First-principles data

Task: estimate the r²SCAN+rVV10 result for atomic Br adsorbed on bare CoSi2(111), ending in a Si-Co-Si trilayer (coverage 0.91 per nm²).
Answer: Bader net charge on the adsorbed molecule or its fragments -0.54 e, change in work function on adsorption (ΔΦ) -0.16 eV and absolute Hirshfeld spin moment of the adsorbate 0.00 μB

Task: estimate the rev-vdW-DF2//r²SCAN+rVV10 result for the ligand transfer F* + AlCl(CH3)2 → CH3* + AlFCl(CH3), which hands CH3 to a top Hf atom (originally bonded to 5 F and 3 O; already with 2 CH3 in place of as many F) on fluorinated monoclinic HfO2(-111), with 18.3 F per nm² (1.31 nm² cell) (remark: not checked against measurements; the starting surface has a lower form; the surface is metastable, as it has a lower form).
Answer: initial-state adsorption energy E$_{ads}$ (negative values indicate binding) -1.12 eV

Task: estimate the r²SCAN+rVV10 result for N-doped Pca2₁ Hf$_{0.5}$Zr$_{0.5}$O$_{2}$ with N substituting on 3.12% of the anion sublattice and compensating O vacancies on 1.56% of O sites ((001) film at 0% biaxial strain, one quasi-random Hf16Zr16O61N2 cell).
Answer: mean Born effective charge on Hf atoms 5.21 e, mean Born effective charge on Zr atoms 5.28 e, mean Born effective charge on O atoms -2.65 e and mean Born effective charge on N atoms -3.11 e

Task: estimate the PBEsol ΔSCF on r²SCAN+rVV10 geometries result for an O atom (in C3H9O3Si; bonded to 2 O) of the adsorbed product of the step O-SiMe3* + O3 → O-SiMe2(OOOMe)* (earlier: SiMe3(NMe2) binds at O-H and loses NMe2 as HNMe2) on (101) face of alpha-cristobalite SiO$_{2}$ carrying 4.9 hydroxyls per square nanometre as single silanols (coverage 0.61 per nm²) (remark: not checked against measurements; the product may have lower forms; less sure, as electrons probably drifted into a level that the hole pulls down).
Answer: core-level O 1s binding-energy shift (relative to O bonded to 2 O in gaseous O3) -6.27 eV

Task: estimate the rev-vdW-DF2 result for the Ta(110) slab with a single N-for-Ta substitution at 2.2 Å depth (N relaxes off the site) (remark: this method missed its lab check on pure metals; metastable, as a structure with a displaced host atom lies over 1 eV lower).
Answer: N-on-Ta defect formation energy E$_{f}$ (chemical potentials: gas-phase NH$_{3}$ − 3/2 H$_{2}$ for N, elemental solid for Ta) 0.78 eV and impurity segregation energy, E(this site) − E(same site type 4.6 Å deep) 0.11 eV

Q: What does HSE06 hybrid DFT give for oxygen vacancy (V_O) close to the interface between amorphous Hf$_{0.5}$Zr$_{0.5}$O$_{2}$ and amorphous SiO$_{2}$ (3.1 Å into the amorphous SiO2 from interface 1, at a site bonded to 2 Si) (remark: one site in one model; a nearby site is lower; a lower state of another sort isn't counted; not converged with the cell's size; this method missed its lab check)?
A: The effective U for charge state +1 is -1.22 eV.

Task: estimate the scalar-relativistic r²SCAN result for a pair of neutral Al and In atoms in vacuum (lowest electronic state found, positive if the In end is positive).
Answer: μ(R = 0.2 Å) -0.97 D, μ(R = 0.25 Å) -1.93 D, μ(R = 0.3 Å) -0.67 D, μ(R = 0.35 Å) -0.38 D, μ(R = 0.4 Å) -0.36 D and μ(R = 0.45 Å) 0.27 D

Q: What does CCSD(T)//ωB97X-D3(BJ) give for electron-impact ion-pair formation from gas-phase SiH$_{3}$OO producing O$_{2}$⁻ and SiH$_{3}$⁺ (parent molecule: silylperoxyl radical) (remark: not checked against measurements)?
A: The thermochemical onset at 0 K is 9.79 eV.